Calculated properties

an O vacancy near the interface of amorphous Al2O3 on amorphous InGaZnO4, 2.0 Å into the amorphous Al2O3 from interface 2
functional: TASK
remark: one site in one model; one charge is only metastable; a lower structure may be missing; the same calculation in HSE06 missed its lab check
trap energy E$_{T}$ − E$_{V}$ for the +2/+1 transition, with respect to the a-InGaZnO$_{4}$ valence band: 4.20 eV
trap energy E$_{T}$ − E$_{V}$ for the +2/0 transition, with respect to the a-InGaZnO$_{4}$ valence band: 3.24 eV

near-interface oxygen vacancy in a-SiO$_{2}$/a-InGaZnO$_{4}$, d = 1.2 Å from interface 2 into a-InGaZnO$_{4}$, local coordination 3 × In
functional: HISS
remark: one site in one model; the glass itself may hold the carrier; includes a wider rearrangement of the stack; not converged with the cell's size; a lower structure may be missing; the same calculation in HSE06 missed its lab check
trap energy E$_{T}$ − E$_{V}$ for the +2/0 transition, with respect to the a-InGaZnO$_{4}$ valence band: 2.69 eV